DFT results

tetragonal Sc4RhZn3 intermetallic (P4/mmm) | r2SCAN | DOS(EF) 0.68 per eV per atom
orthorhombic Ca6AuGa5 intermetallic (Cmmm) | r2SCAN | shear modulus μ 23.6 GPa | Young's modulus 60.1 GPa | negative ratio of transverse to axial strain 0.27 | mass density 4.50 g/cc | inverse volume compressibility 44.2 GPa | Ranganathan–Ostoja-Starzewski anisotropy index 2.4
La7BBr12 (R-3) | r2SCAN+rVV10 | conduction-band effective mass parallel to the ab plane 3.0 m₀ | me* along c 0.47 m₀
rhombohedral RbCr(CO3)2 (R-3) | r2SCAN+U | modulus of the oxygen nuclear quadrupole coupling e²Qq/h 7.86 MHz | frequency of the uppermost O NQR line 2.10 MHz
orthorhombic PdS2 (Pbca) | r2SCAN+rVV10 | elastic tensor component C11 195 GPa | elastic tensor component C12 29.8 GPa | elastic tensor component C13 30.4 GPa | elastic tensor component C22 238 GPa | elastic tensor component C23 23.7 GPa | elastic tensor component C33 36.5 GPa
tetragonal Y2HfRh5Ga2 intermetallic (P4/mbm) | r2SCAN | dNN(Rh–Ga) 2.47 Å | dNN(Hf–Rh) 2.78 Å | dNN(Y–Ga) 2.83 Å
monoclinic Ru2O2F3 (C2/c) | r2SCAN | electron effective mass along the b axis 0.88 m₀ | effective mass of electrons at an angle of 4° to the crystallographic c axis 4.9 m₀ | mn* at 4° to the bc-plane normal 21 m₀
orthorhombic SrMg6Zn6 intermetallic (Immm) | r2SCAN | C_abs/V of a small sphere in water (400–700 nm) 9.6 μm²/μm³ | C_abs/V of a small sphere in water (700–1350 nm) 2.4 μm²/μm³
tetragonal PrAsSe (P4/nmm) | r2SCAN | bare intraband plasma frequency ħω_p 4.74 eV | minimum principal-axis bare plasma energy ħω_p,min 0.56 eV | lowest-energy plasmon 2.34 eV | width of the transparent window on the high-energy side of the plasmon 0.00 eV | −ε1/ε2 at 633 nm 0.01 | fraction of incident sunlight absorbed by an opaque specimen 48 %
cubic Cu2AgSn intermetallic (Fm-3m) | r2SCAN (remark: metallic, and in good metals electrons carry most of the heat) | B/G ratio 4.49 | longitudinal sound velocity vL 3.92 km/s | transverse speed of sound 1.62 km/s | mean sound velocity vm 1.84 km/s | TD 219 K | lower limit of lattice thermal conductivity 0.64 W/(m·K)
hexagonal CaGa2 intermetallic (P63/mmc) | r2SCAN | R(450 nm) 66 % | R(550 nm) 71 % | R(633 nm) 67 % | R(650 nm) 66 %
orthorhombic Hf4C2Sb (Cmcm) | r2SCAN | bare plasma frequency ωpl 2.97 eV | √⟨v_F²⟩ 4.64 ×10⁵ m/s | ρλ 27.1 ×10⁻¹⁶ Ω m² | smallest intraband plasma frequency 2.27 eV | largest principal value of ωp 3.70 eV | product of bulk resistivity and mean free path (ρ0λ) along the optimal axis 17.5 ×10⁻¹⁶ Ω m²
palmierite-type Ba3Nb2O8 | r2SCAN | principal component of the electric field gradient at the niobium site -0.59 ×10²¹ V/m² | quadrupole asymmetry parameter for niobium 0.00 | modulus of the niobium nuclear quadrupole coupling e²Qq/h 4.59 MHz | frequency of the uppermost Nb NQR line 0.765 MHz
monoclinic Pd3Ag2Au intermetallic (P21/m) | r2SCAN | real part of the dielectric function at 633 nm -7.2 | imaginary relative permittivity (2nk) at 633 nm 16
monoclinic C10H10B2N4 (P21/m) | HSE06 | computed energy gap 5.19 eV
rhombohedral MgTiNi2Sn2 intermetallic (R3m) | r2SCAN | titanium 3d occupation number per atom 2.8 | mean energy of the filled titanium 3d states measured from the Fermi level -1.58 eV | nickel 3d occupation number per atom 8.9 | mean energy of the filled nickel 3d states measured from the Fermi level -1.95 eV | tin 5s occupation number per atom 1.5 | mean energy of the filled tin 5s states measured from the Fermi level -7.54 eV